Compound, Space group, System, Theory, Remark, Result
Hf5S6Te4, P3m1, -, rev-vdW-DF2, "doubtful: the average over energy may be far from the value at the Fermi level itself, and can even change the other way", electronic DOS in a window of about ±0.4 eV centered on the Fermi energy 0.281 states/eV per atom
A15 Cr₃Rh, -, "Lu substituting for Rh (LuRh), doped with 25% lutetium", EV93, -, electronic DOS in a window of about ±0.4 eV centered on the Fermi energy 1.201 states/eV per atom
Al₃As₂Sb, Pm, -, HSE06, -, theoretical largest gap near EF 1.537 eV; theoretical highest occupied to lowest unoccupied eigenvalue gap 1.537 eV
potassium iododichloride (0 0 1), C2/c, film 17.3 angstroms in thickness, r²SCAN+D3(BJ)-ATM+SOC, -, theoretical minimum direct band gap 2.602 eV
Fe₃TaV₂ (1 1 0), P4/mmm, film 9.9 angstroms in thickness, HSE06, -, WF 4.7 eV
Hf₄N₄Ta (1 0 1), I4/m, film 11.4 angstroms in thickness, r²SCAN+SOC, -, electronic DOS in a window of about ±0.2 eV centered on the Fermi energy 0.462 states/eV per atom
GePtS (1 1 0), Pca2₁, film 8.3 angstroms in thickness, r2SCAN, -, surface energy γ 1.5 J m-2
Se₂TeZn₃, P3m1, "Br substituting for Se (BrSe) (site 1 of 2), 1 out of 8", PET-OMat-S (machine-learned potential), -, substitution energy E_sub 0.7 eV
LuNaSSe, P2/m, -, WC, doubtful: it includes the strain energy of another functional's geometry, alloy formation enthalpy from the R-3m parent compounds NaLuSe₂ and NaLuS₂ 11.36 meV per atom
ScZn2Ge, P4/mmm, -, PBEsol, -, electronic DOS in a window of about ±0.4 eV centered on the Fermi energy 0.303 states/eV per atom
F₆HgMn, R-3, -, r2SCAN, -, unit-cell edge length a 5.080 Å; c-axis lattice parameter 14.22 Å
wurtzite-derived MoN₄Zn₃, -, "O substituting for N (ON) (site 2 of 3), 1 out of 16", HSE06, -, theoretical largest gap near EF 2.190 eV; theoretical highest occupied to lowest unoccupied eigenvalue gap 1.023 eV; net magnetic moment of the simulation cell (spin only) 1 Bohr magnetons; maximum local spin moment 0.743 Bohr magnetons
Br₂Cl₄KV₂, C2, -, r2SCAN, -, average bond length from Cl to its 2 closest atoms 2.421 Å; average bond length from Br to its 2 closest atoms 2.611 Å
InLaRu, P-62m, -, r2SCAN, -, heat of formation -0.4 eV atom⁻¹
CuOSSc (1 0 0), P4/nmm, film 7.2 angstroms in thickness, HSE06, "doubtful: the cells may differ in a second way, such as a distortion that only some of them made, so their differences needn't come from the stated change", valence band maximum below the vacuum level 4.6 eV
Au₂IrMg₃ (1 1 0), P4/mmm, film 11.0 angstroms in thickness, HSE06, -, electronic DOS in a window of about ±0.2 eV centered on the Fermi energy 0.331 states/eV per atom
CaFeRuSi₂, I-4m2, "neutral missing Ru atom (VRu), simulation box of 25 atoms", PBEsol, -, electron spin polarization in an energy window around EF -20.91 %; net magnetic moment of the simulation cell (spin only) 2.559 Bohr magnetons; maximum local spin moment 0.566 Bohr magnetons
HgNa₂Se₂, I4/mmm, -, SCAN, -, theoretical largest gap near EF 1.361 eV; theoretical highest occupied to lowest unoccupied eigenvalue gap 1.361 eV
Mg₃PdPt (1 1 0), Cmcm, film 8.8 angstroms in thickness, r²SCAN+SOC, -, electronic DOS in a window of about ±0.2 eV centered on the Fermi energy 0.314 states/eV per atom
CuSi₃Sr, I4mm, "In substituting for Si (InSi) (5-fold site), 1 out of 27", HSE06, -, electronic DOS in a window of about ±0.4 eV centered on the Fermi energy 0.178 states/eV per atom
NbO₈Ti₃, Immm, "neutral missing Ti atom (VTi) (site 2 of 2), 36-atom simulation cell, with respect to the elemental phases", HSE06, doubtful: it includes the strain energy of another functional's geometry, ΔEf 6.7 eV
HfNbTa, P3m1, "neutral antisite Nb on the Ta sublattice (NbTa), 27-atom simulation cell, with respect to the elemental phases", LDA, doubtful: it includes the strain energy of another functional's geometry, ΔEf -0.1 eV
As₂NNi₂Sr₂, C2/m, "Sn substituting for As (SnAs), 1 out of 8", HSE06, -, substitution energy E_sub 0.7 eV
B₂GaMn₂, Cmmm, -, PBEsol+DMFT, -, largest paramagnetic-state d-shell local moment at long times 0.572 Bohr magnetons; largest equal-time local magnetic moment of any d shell 1.938 Bohr magnetons; quasiparticle mass enhancement 1.702